## Pt(CH3)2(CO)2 + SiCl2 → Pt(SiCl2CH3)(CH3)(CO)2 (insertion, gas phase)
ωB97M-V//ωB97X-D3(BJ) results
Eckart transmission coefficient for the highest-energy transition state at 100 °C: 1
Eckart transmission coefficient for the highest-energy transition state at 200 °C: 1
Eckart transmission coefficient for the highest-energy transition state at 300 °C: 1
Eckart transmission coefficient for the highest-energy transition state at 400 °C: 1

## 4H-SiC (space group P63mc), Be on Si's site next to N on C's site, 4H polytype, charge -1, on the Si site with 4 C at 1.89 to 1.90 Å and the C site with 4 Si at 1.88 to 1.90 Å, atom: Be with 3 C at 1.85 to 1.86 Å and 1 N at 2.09 Å, part of the defect
PBEsol ΔSCF on r2SCAN geometries results
remark: such values missed their lab check, which had only other elements
Be 1s BE shift referenced to the beryllium-on-silicon defect with charge -2: 1.04 eV